DFT results

## O/Al(111) at a coverage of 14.5 atoms/nm², recoil ejection of O from the surface, kick along the outward normal to the O atom, which has 3 O-Al bonds to the surface and is outermost, 0.83 nm² cell at 0 K, one trajectory after a recoil of 11.43 eV
r²SCAN molecular dynamics results
E⊥(O) at t = 56.41 fs: 1.35 eV